Simulation summary

α-cristobalite SiO2(101) with 4.9 single silanols per nm², band of the Hf-Cl stretch of Cl bonded to Hf (the lower in wavenumber of 2 such; one mode per cell) at the reacting site after the step Si-O-H* + HfCl4 → Si-O-HfCl3* + HCl (earlier: SiCl4 binds at O-H and loses Cl as HCl, then H2O replaces the grafted group's Cl with OH, releasing HCl (three times)), 1.6 nm² cell
functional: r2SCAN+rVV10
remark: the product may have lower forms
average interatomic distance in the bonds that stretch: 2.395 Å
axial component of the bond's Cartesian interatomic force constant: 10.4 eV/Å²